crystal	theory	d(C–O) at the transition state for the bond being cleaved [Å]	transition-state imaginary-mode wavenumber with immobile slab atoms, sign dropped [1/cm]	net Bader charge on the adsorbate in the activated complex [e]	E_ZPE(TS) − E_ZPE(IS) [eV]
decomposition of surface-bound CH3N(CH3)CHO to surface-bound CH3N(CH)CH3 and oxygen adatom on Cu(111)	rev-vdW-DF2	1.98	139	-0.73	-0.07